Computed values

DFT (PBEsol) run on Ba2Al (C2/m), (010) surface, 9.1 Å film finished: work function = 2.3 eV
mBEEF run on Au1 Ba1 Sn3 (I4mm, tetragonal), (100) surface plane, 10.0 Å film finished: work function = 3.9 eV
r2SCAN meta-GGA run on Mg2 Pd3 Sn1 (P-3m1, trigonal), (10-10) surface plane, 3.9 Å film finished: work function = 3.5 eV
HSE06 hybrid DFT run on Pt1 Si2 Y3 Zn3, (10-10) surface slab, about 12 Å thick (on the ordered crystal's own axes), with Lu for the outermost Y finished: work function = 3.2 eV
HSE06 hybrid DFT run on Ir5 Mo1 Ti4 (P4/mmm, tetragonal), (110) surface plane, 4.0 Å film finished: work function = 4.5 eV
r2SCAN meta-GGA run on As2 Ni8 Sn1 (P-1, triclinic), (001) surface plane, 12.0 Å film finished: work function = 4.8 eV
DFT (PBEsol) run on MgLaPd (P-62m), (10-10) surface, 13.2 Å film finished: work function = 2.8 eV
DFT (PBEsol) run on Ag2 As1 Ba1 Bi1 (P4/nmm, tetragonal), (100) surface plane, 7.0 Å film finished: work function = 4.1 eV
vdW-DF3-opt1 run on Ni1 Rb2 Sb2 (Cmcm, orthorhombic), (100) surface plane, 11.0 Å film finished: work function = 3.1 eV
r²SCAN+D3(BJ)-ATM run on Ga1 In1 La2 (Fm-3m, cubic), (110) surface plane, 13.5 Å film finished: work function = 3.1 eV
r2SCAN meta-GGA run on hcp nickel (P6_3/mmc, hexagonal), (11-20) surface plane, 7.3 Å film finished: work function = 4.2 eV; vs measured: Ni (phase not stated): work function = 5.15 eV (clean surface in vacuum)
HSE12s run on Bi1 N2 Sc4 Sn1 (P-6m2, hexagonal), (11-20) surface plane, 8.3 Å film finished: work function = 3.5 eV
vdW-DF2 run on Sc3NiAl3Si2 (P-62m), (10-10) surface, 5.7 Å film finished: work function = 3.9 eV
r2SCAN meta-GGA run on Ca1 Ga3 Ir1 (I4mm, tetragonal), (100) surface plane, 6.3 Å film (remark: doubtful: the cell's symmetry or starting geometry may have kept it from a lower structure) finished: work function = 4.0 eV
DFT (PBEsol) run on CoAuSn4 (P4/mmm), (101) surface, 7.4 Å film finished: work function = 4.2 eV
AM05 run on As1 Hf1 Rh1 (Pnma, orthorhombic), (010) surface plane, 7.8 Å film finished: work function = 4.1 eV
HSE06 hybrid DFT run on Co1 Hf1 Si1 (Pnma, orthorhombic), (010) surface plane, 5.7 Å film finished: work function = 4.4 eV
r2SCAN meta-GGA run on Ni4 Pd2 Pt1 (R3m, rhombohedral), (11-20) surface plane, 5.3 Å film finished: work function = 4.6 eV
HSE06 hybrid DFT run on Y4ZnGa3 (Imm2), (100) surface, 6.0 Å film finished: work function = 3.1 eV
DFT (PBEsol) run on Ir1 Ru4 (R-3m, rhombohedral), (10-11) surface plane, 6.9 Å film finished: work function = 4.8 eV
r2SCAN meta-GGA run on Pd5Zn6 (C2/m), (110) surface, 10.5 Å film finished: work function = 4.2 eV
MVS run on Hf3 P1 Te3 (P2_1/m, monoclinic), (010) surface plane, 3.8 Å film finished: work function = 4.3 eV
r2SCAN meta-GGA run on Ca2Cu3Ga (P63/mmc), (10-10) surface, 13.8 Å film finished: work function = 2.4 eV
r2SCAN meta-GGA run on Mo1 Nb1 S2 Se2, As dopant on a S site (AsS) (next to 1 Mo and 2 Nb) in a sheet, 1 in 12 (remark: doubtful) finished: work function = 5.6 eV